InGaZnO4 in the amorphous phase, Ga atom (bonded to 4 O; 2.75 Å from the defect) at interstitial H (charge -1; as a hydroxyl; nearest metals In at 2.6 Å, Zn at 2.6 Å, Ga at 2.7 Å, Ga at 2.8 Å and In at 3.0 Å) | LAK on r²SCAN geometries (remark: such values missed their lab check; a learned potential made the glass; metals trap two of the electrons, and in HSE06 such forms are almost never as stable as charge +1; includes a lasting rearrangement of the glass) | ⁷¹Ga C_Q: 13.0 MHz